DFT results

[r²SCAN] amorphous InGaZnO4 with a low mass density of 5.24 g cm⁻³, O atom (bonded to 2 In, 1 Ga and 1 Zn; 2.76 Å from the defect) at an O vacancy (charge +2; the missing O was bonded to 1 In, 1 Ga and 2 Zn; nearest metals In at 2.3 Å, Zn at 2.4 Å, Zn at 2.5 Å, Ga at 2.8 Å and Zn at 3.4 Å) (remark: not checked against measurements; a learned potential made the glass; without the cell's charged background, about 0.2 eV higher per unit of positive charge; with the core hole its sign may differ): initial-state O 1s binding-energy shift (relative to its element's mean in the defect-free film) = 1.12 eV, initial-state O 1s binding-energy shift (relative to the same atom without the defect) = 0.51 eV
[r²SCAN] amorphous InGaZnO_x (In/Ga/Zn molar ratio 4/2/3), O atom (bonded to 2 In and 2 Zn; 3.91 Å from the defect) at interstitial H (charge -1; as H on metal; nearest metals In at 1.9 Å, In at 1.9 Å, Ga at 2.8 Å, Ga at 2.9 Å and In at 3.2 Å) (remark: not checked against measurements; a learned potential made the glass; usually not the lowest form at this charge; without the cell's charged background, about 0.2 eV higher per unit of positive charge; with the core hole its sign may differ): initial-state O 1s binding-energy shift (relative to its element's mean in the defect-free film) = -0.21 eV, initial-state O 1s binding-energy shift (relative to the same atom without the defect) = -0.37 eV
[r²SCAN] a-InZnO (In:Zn = 5:1), O atom (bonded to 4 In; 3.50 Å from the defect) at interstitial H (charge -1; as H on metal; nearest metals In at 1.9 Å, In at 2.0 Å, In at 2.2 Å, In at 3.2 Å and Zn at 3.3 Å) (remark: not checked against measurements; a learned potential made the glass; usually not the lowest form at this charge; without the cell's charged background, about 0.2 eV higher per unit of positive charge; with the core hole its sign may differ): initial-state O 1s binding-energy shift (relative to its element's mean in the defect-free film) = 0.14 eV, initial-state O 1s binding-energy shift (relative to the same atom without the defect) = -0.11 eV
[r²SCAN] a-GaZnO (Ga:Zn = 1:2), O atom (bonded to 1 Ga and 2 Zn; 3.56 Å from the defect) at an O vacancy (charge +2; the missing O was bonded to 1 Ga and 2 Zn; nearest metals Zn at 2.5 Å, Zn at 2.5 Å, Ga at 2.9 Å, Ga at 3.1 Å and Ga at 3.4 Å) (remark: not checked against measurements; a learned potential made the glass; includes a lasting rearrangement of the glass; without the cell's charged background, about 0.2 eV higher per unit of positive charge; with the core hole its sign may differ): initial-state O 1s binding-energy shift (relative to its element's mean in the defect-free film) = -0.31 eV, initial-state O 1s binding-energy shift (relative to the same atom without the defect) = 0.14 eV
[r²SCAN] a-GaZnO (Ga:Zn = 5:1), O atom (bonded to 2 Ga and 1 Zn; 3.69 Å from the defect) at an O vacancy (charge 0; the missing O was bonded to 2 Ga and 1 Zn; nearest metals Ga at 1.6 Å, Ga at 1.8 Å, Zn at 2.5 Å, Ga at 3.0 Å and Ga at 3.3 Å) (remark: not checked against measurements; a learned potential made the glass; with the core hole its sign may differ): initial-state O 1s binding-energy shift (relative to its element's mean in the defect-free film) = 0.29 eV, initial-state O 1s binding-energy shift (relative to the same atom without the defect) = -0.06 eV
[r²SCAN] a-InGaO (In:Ga = 1:1), O atom (bonded to 2 In and 1 Ga; 3.46 Å from the defect) at an O vacancy holding one H (charge -1; as H on metal; the missing O was bonded to 3 In and 1 Ga; nearest metals Ga at 1.7 Å, In at 1.8 Å, In at 2.5 Å, Ga at 3.6 Å and Ga at 3.7 Å) (remark: not checked against measurements; a learned potential made the glass; metals trap two of the electrons, and in HSE06 such forms are almost never as stable as charge +1; without the cell's charged background, about 0.2 eV higher per unit of positive charge; with the core hole its sign may differ): initial-state O 1s binding-energy shift (relative to its element's mean in the defect-free film) = -0.44 eV, initial-state O 1s binding-energy shift (relative to the same atom without the defect) = -0.28 eV
[r²SCAN] amorphous InGaZnO_x (In/Ga/Zn molar ratio 2/2/1), O atom (bonded to 2 In, 1 Ga and 1 Zn; 3.39 Å from the defect) at interstitial H (charge -1; as H on metal; nearest metals Zn at 1.6 Å, In at 2.1 Å, Ga at 2.7 Å, In at 2.8 Å and In at 3.3 Å) (remark: not checked against measurements; a learned potential made the glass; usually not the lowest form at this charge; includes a lasting rearrangement of the glass; without the cell's charged background, about 0.2 eV higher per unit of positive charge; with the core hole its sign may differ): initial-state O 1s binding-energy shift (relative to its element's mean in the defect-free film) = -0.21 eV, initial-state O 1s binding-energy shift (relative to the same atom without the defect) = -0.15 eV
[r²SCAN] amorphous InGaZnO_x (In/Ga/Zn molar ratio 1/1/2), O atom (neighbours Ga at 1.80 Å (which has 4 O), Zn at 1.87 Å (4 O), In at 2.14 Å (6 O)), defect-free, quenched sample 4 (remark: not checked against measurements; a learned potential made the glass): initial-state O 1s binding-energy shift (relative to its element's mean in the defect-free film) = 0.10 eV
[r²SCAN] amorphous InGaZnO_x (In/Ga/Zn molar ratio 2/1/2), O atom (bonded to 3 In; to 3 In and 1 Ga without the defect; 3.58 Å from the defect) at an O vacancy (charge +2; the missing O was bonded to 2 In, 1 Ga and 1 Zn; nearest metals Zn at 1.9 Å, Ga at 2.0 Å, In at 2.4 Å, In at 2.6 Å and Ga at 3.3 Å) (remark: not checked against measurements; a learned potential made the glass; without the cell's charged background, about 0.2 eV higher per unit of positive charge; with the core hole its sign may differ): initial-state O 1s binding-energy shift (relative to its element's mean in the defect-free film) = 0.03 eV, initial-state O 1s binding-energy shift (relative to the same atom without the defect) = -0.04 eV
[r²SCAN] amorphous In-Ga oxide (In:Ga = 3:1), O atom (bonded to 4 In; 3.26 Å from the defect) (the lower in shift of 2 such) at interstitial H (charge -1; as H on metal; nearest metals In at 1.8 Å, In at 1.9 Å, Ga at 2.8 Å, Ga at 3.0 Å and Ga at 3.7 Å) (remark: not checked against measurements; a learned potential made the glass; usually not the lowest form at this charge; without the cell's charged background, about 0.2 eV higher per unit of positive charge; with the core hole its sign may differ): initial-state O 1s binding-energy shift (relative to its element's mean in the defect-free film) = -0.37 eV, initial-state O 1s binding-energy shift (relative to the same atom without the defect) = 0.00 eV
[r²SCAN] amorphous InGaZnO_x (In/Ga/Zn molar ratio 5/1/3), O atom (neighbours Ga at 1.86 Å (which has 4 O), Zn at 1.98 Å (4 O), In at 2.19 Å (6 O), In at 2.21 Å (5 O); 3.99 Å from the defect) at an O vacancy (charge 0; the missing O was bonded to 3 In and 1 Zn; nearest metals In at 1.7 Å, In at 1.9 Å, Zn at 2.2 Å, In at 2.7 Å and In at 3.5 Å) (remark: not checked against measurements; a learned potential made the glass; with the core hole its sign may differ): initial-state O 1s binding-energy shift (relative to its element's mean in the defect-free film) = 0.46 eV, initial-state O 1s binding-energy shift (relative to the same atom without the defect) = 0.50 eV
[r²SCAN] amorphous InGaZnO_x (In/Ga/Zn molar ratio 1/4/1), O atom (bonded to 2 In and 2 Ga; 3.34 Å from the defect) at interstitial H (charge +1; as a hydroxyl; nearest metals Ga at 2.5 Å, Ga at 2.5 Å, Ga at 2.7 Å, Ga at 2.7 Å and Ga at 2.8 Å) (remark: not checked against measurements; a learned potential made the glass; without the cell's charged background, about 0.2 eV higher per unit of positive charge; with the core hole its sign may differ): initial-state O 1s binding-energy shift (relative to its element's mean in the defect-free film) = -0.11 eV, initial-state O 1s binding-energy shift (relative to the same atom without the defect) = 0.14 eV
[r²SCAN] amorphous InGaZnO_x (In/Ga/Zn molar ratio 4/1/1), O atom (bonded to 3 In; 3.38 Å from the defect) at interstitial H (charge -1; as H on metal; nearest metals In at 1.9 Å, In at 2.1 Å, In at 2.9 Å, In at 3.0 Å and Zn at 3.4 Å) (remark: not checked against measurements; a learned potential made the glass; usually not the lowest form at this charge; without the cell's charged background, about 0.2 eV higher per unit of positive charge; with the core hole its sign may differ): initial-state O 1s binding-energy shift (relative to its element's mean in the defect-free film) = -0.10 eV, initial-state O 1s binding-energy shift (relative to the same atom without the defect) = 0.07 eV
[r²SCAN] amorphous InGaZnO_x (In/Ga/Zn molar ratio 5/1/6), O atom (bonded to 2 In and 2 Zn; 3.28 Å from the defect) at an O vacancy (charge 0; the missing O was bonded to 3 In and 1 Zn; nearest metals In at 1.5 Å, Zn at 1.8 Å, In at 2.3 Å, In at 2.9 Å and Zn at 3.3 Å) (remark: not checked against measurements; a learned potential made the glass; with the core hole its sign may differ): initial-state O 1s binding-energy shift (relative to its element's mean in the defect-free film) = 0.23 eV, initial-state O 1s binding-energy shift (relative to the same atom without the defect) = -0.05 eV
[r²SCAN] amorphous InGaZnO_x (In/Ga/Zn molar ratio 3/1/2), O atom (neighbours Ga at 1.88 Å (which has 5 O), In at 2.15 Å (6 O), In at 2.18 Å (5 O); 3.52 Å from the defect) at interstitial H (charge -1; as H on metal; nearest metals Zn at 1.8 Å, In at 1.9 Å, Zn at 2.5 Å, In at 2.7 Å and Ga at 3.3 Å) (remark: not checked against measurements; a learned potential made the glass; usually not the lowest form at this charge; includes a lasting rearrangement of the glass; without the cell's charged background, about 0.2 eV higher per unit of positive charge; with the core hole its sign may differ): initial-state O 1s binding-energy shift (relative to its element's mean in the defect-free film) = -0.25 eV, initial-state O 1s binding-energy shift (relative to the same atom without the defect) = -0.30 eV
[r²SCAN] amorphous InGaZnO_x (In/Ga/Zn molar ratio 1/3/2), O atom (bonded to 3 Ga; 3.94 Å from the defect) at an O vacancy holding two H (charge +2; as one H on metal and a hydroxyl; the missing O was bonded to 1 Ga and 3 Zn; nearest metals Ga at 1.7 Å, Zn at 2.1 Å, Zn at 2.2 Å, Zn at 2.7 Å and Ga at 3.0 Å) (remark: not checked against measurements; a learned potential made the glass; includes a lasting rearrangement of the glass; without the cell's charged background, about 0.2 eV higher per unit of positive charge; with the core hole its sign may differ): initial-state O 1s binding-energy shift (relative to its element's mean in the defect-free film) = 0.56 eV, initial-state O 1s binding-energy shift (relative to the same atom without the defect) = 0.13 eV
[r²SCAN] amorphous InGaZnO_x (In/Ga/Zn molar ratio 2/3/1), O atom (bonded to 3 In and 1 Ga; 2.88 Å from the defect) at interstitial H (charge -1; as a hydroxyl; nearest metals Ga at 2.3 Å, Ga at 2.4 Å, Ga at 2.5 Å, In at 2.5 Å and In at 2.8 Å) (remark: not checked against measurements; a learned potential made the glass; it may ionize in a larger cell; metals trap two of the electrons, and in HSE06 such forms are almost never as stable as charge +1; without the cell's charged background, about 0.2 eV higher per unit of positive charge; with the core hole its sign may differ): initial-state O 1s binding-energy shift (relative to its element's mean in the defect-free film) = -0.21 eV, initial-state O 1s binding-energy shift (relative to the same atom without the defect) = -0.27 eV
[r²SCAN] amorphous In-Zn oxide (In:Zn = 1:3), O atom (bonded to 1 In and 2 Zn; to 3 In and 1 Zn without the defect; 1.33 Å from the defect) at interstitial H (charge -1; as a hydroxyl; nearest metals Zn at 2.2 Å, In at 2.4 Å, Zn at 2.5 Å, In at 2.6 Å and Zn at 2.6 Å) (remark: not checked against measurements; a learned potential made the glass; it may ionize in a larger cell; metals trap two of the electrons, and in HSE06 such forms are almost never as stable as charge +1; includes a lasting rearrangement of the glass; without the cell's charged background, about 0.2 eV higher per unit of positive charge; with the core hole its sign may differ): initial-state O 1s binding-energy shift (relative to its element's mean in the defect-free film) = -0.47 eV, initial-state O 1s binding-energy shift (relative to the same atom without the defect) = -0.43 eV
[r²SCAN] a-InZnO (In:Zn = 1:5), O atom (bonded to 2 In and 3 Zn; to 1 In and 3 Zn without the defect; 2.94 Å from the defect) at an O vacancy (charge 0; the missing O was bonded to 3 In; nearest metals In at 1.8 Å, In at 1.9 Å, In at 2.3 Å, Zn at 3.1 Å and Zn at 3.2 Å) (remark: not checked against measurements; a learned potential made the glass; with the core hole its sign may differ): initial-state O 1s binding-energy shift (relative to its element's mean in the defect-free film) = 0.09 eV, initial-state O 1s binding-energy shift (relative to the same atom without the defect) = 0.15 eV
[r²SCAN] a-InZnO (In:Zn = 1:1), O atom (bonded to 2 In and 2 Zn; 3.39 Å from the defect) at an O vacancy (charge 0; the missing O was bonded to 3 In; nearest metals In at 1.8 Å, In at 1.9 Å, In at 2.7 Å, Zn at 3.0 Å and Zn at 3.3 Å) (remark: not checked against measurements; a learned potential made the glass; with the core hole its sign may differ): initial-state O 1s binding-energy shift (relative to its element's mean in the defect-free film) = 0.27 eV, initial-state O 1s binding-energy shift (relative to the same atom without the defect) = -0.07 eV
[r²SCAN] amorphous InGaZnO_x (In/Ga/Zn molar ratio 2/1/3), O atom (bonded to 2 In, 1 Ga and 1 Zn; 3.47 Å from the defect) at an O vacancy holding two H (charge +2; as one H on metal and a hydroxyl; the missing O was bonded to 1 In and 3 Zn; nearest metals Zn at 1.7 Å, Zn at 2.2 Å, Zn at 2.2 Å, In at 2.5 Å and Zn at 3.0 Å) (remark: not checked against measurements; a learned potential made the glass; without the cell's charged background, about 0.2 eV higher per unit of positive charge; with the core hole its sign may differ): initial-state O 1s binding-energy shift (relative to its element's mean in the defect-free film) = -0.11 eV, initial-state O 1s binding-energy shift (relative to the same atom without the defect) = -0.27 eV
[r²SCAN] amorphous In-Ga oxide (In:Ga = 2:1), O atom (bonded to 3 In and 1 Ga; 3.20 Å from the defect) at an O vacancy (charge 0; the missing O was bonded to 1 In and 2 Ga; nearest metals In at 1.7 Å, Ga at 1.8 Å, Ga at 2.5 Å, Ga at 3.3 Å and In at 3.4 Å) (remark: not checked against measurements; a learned potential made the glass; includes a lasting rearrangement of the glass; with the core hole its sign may differ): initial-state O 1s binding-energy shift (relative to its element's mean in the defect-free film) = 0.30 eV, initial-state O 1s binding-energy shift (relative to the same atom without the defect) = -0.16 eV
[r²SCAN] amorphous Ga2O3 (a-Ga2O3), O atom (bonded to 4 Ga; to 3 Ga without the defect; 2.99 Å from the defect) at an O vacancy (charge 0; the missing O was bonded to 2 Ga; nearest metals Ga at 1.3 Å, Ga at 1.6 Å, Ga at 3.0 Å, Ga at 3.5 Å and Ga at 3.7 Å) (remark: not checked against measurements; a learned potential made the glass; includes a lasting rearrangement of the glass; with the core hole its sign may differ): initial-state O 1s binding-energy shift (relative to its element's mean in the defect-free film) = 0.31 eV, initial-state O 1s binding-energy shift (relative to the same atom without the defect) = 0.21 eV
[r²SCAN] amorphous In-Ga-Zn oxide (In:Ga:Zn = 1:2:1), O atom (of a hydroxyl; neighbours Zn at 2.06 Å (which has 4 O), In at 2.21 Å (5 O), In at 2.37 Å (5 O); H at 0.990 Å; 0.99 Å from the defect) at interstitial H (charge -1; as a hydroxyl; nearest metals Zn at 2.3 Å, Zn at 2.4 Å, Ga at 2.5 Å, In at 2.7 Å and In at 3.0 Å) (remark: not checked against measurements; a learned potential made the glass; metals trap two of the electrons, and in HSE06 such forms are almost never as stable as charge +1; without the cell's charged background, about 0.2 eV higher per unit of positive charge; with the core hole its sign may differ): initial-state O 1s binding-energy shift (relative to its element's mean in the defect-free film) = 0.30 eV, initial-state O 1s binding-energy shift (relative to the same atom without the defect) = 0.02 eV
[r²SCAN] amorphous In-Ga-Zn oxide (In:Ga:Zn = 1:1:4), O atom (bonded to 2 In and 1 Zn; to 2 In and 2 Zn without the defect; 2.97 Å from the defect) at interstitial H (charge +1; as a hydroxyl; nearest metals Zn at 2.3 Å, Ga at 2.5 Å, Zn at 2.5 Å, In at 2.6 Å and Zn at 2.9 Å) (remark: not checked against measurements; a learned potential made the glass; includes a lasting rearrangement of the glass; without the cell's charged background, about 0.2 eV higher per unit of positive charge; with the core hole its sign may differ): initial-state O 1s binding-energy shift (relative to its element's mean in the defect-free film) = -0.16 eV, initial-state O 1s binding-energy shift (relative to the same atom without the defect) = -0.20 eV